YbIn(111) [Pm-3m] covered by Zr2Ni(110) [I4/mcm]
functional: r2SCAN+rVV10
work of interfacial separation: 3.25 J m-2
d_min (film–substrate): 2.60 angstrom
junction contact potential: -0.66 eV

ThRh3(100) [Pm-3m] covered by TaRu(101) [P4/mmm]
functional: r2SCAN+rVV10
work of interfacial separation: 5.07 J m-2
d_min (film–substrate): 2.42 angstrom
junction contact potential: -0.27 eV

LiNbO2(0001) [P6_3/mmc] covered by Sr3As4(010) [Fdd2]
functional: r2SCAN+rVV10
work of interfacial separation: 0.95 J m-2
d_min (film–substrate): 2.38 angstrom
interface dipole potential step ΔV: 1.26 eV

Sr0.5Ca0.5HfO3–PbHfO3 heterointerface, (001) orientation, at the in-plane lattice constant of Sr0.5Ca0.5HfO3
functional: a dielectric-dependent hybrid with spin–orbit coupling
hole barrier from the first layer into the second layer: -1.262 eV
computed band gap Eg of the first layer: 6.492 eV
computed band gap Eg of the second layer: 3.430 eV

Ni2P on Ge(001)
functional: r²SCAN
interface energy E_int: 0.79 J m-2

β-Ga2O3–β-Al0.75In0.25GaO3 heterointerface, (001) orientation, at the in-plane lattice constant of β-Al0.75Ga1.25O3
functional: a dielectric-dependent hybrid with spin–orbit coupling
remark: this method failed a lab check: barrier for holes
hole barrier from the first layer into the second layer: -0.010 eV

Cd0.4375Mg0.5625Se–MgS0.0625Se0.4375Te0.5 heterointerface, (110) orientation, at the in-plane lattice constant of CdSe
functional: HSE06 with spin–orbit coupling
electron barrier from the first layer into the second layer: 0.917 eV
hole barrier from the first layer into the second layer: -0.327 eV
computed band gap Eg of the first layer: 2.321 eV
computed band gap Eg of the second layer: 2.911 eV

YSe(100) [Fm-3m] covered by TiN(100) [Fm-3m]
functional: r2SCAN+rVV10
work of interfacial separation: 0.88 J m-2
d_min (film–substrate): 2.52 angstrom
junction contact potential: 0.12 eV

I41/amd Sn(100) on Cmc21 Si2N2O(100)
functional: r2SCAN+rVV10
d_min (film–substrate): 2.06 angstrom

NaI(110) [Fm-3m] covered by MgAl2C2(10-11) [P-3m1]
functional: r2SCAN+rVV10
work of interfacial separation: 0.41 J m-2
d_min (film–substrate): 2.75 angstrom
interface dipole potential step ΔV: 0.02 eV

KSmS2(10-14) [R-3m] covered by BaO2(001) [I4/mmm]
functional: r2SCAN+rVV10 with HSE06 band edges
remark: 4f levels left out
hole barrier from the film into the substrate: -0.78 eV
electron barrier from the substrate into the film: -0.02 eV

MoSn on amorphous ZrO2
functional: r²SCAN
remark: a learned potential made the glass; this method failed a lab check: effective work function on HfO₂
effective metal work function: 4.408 eV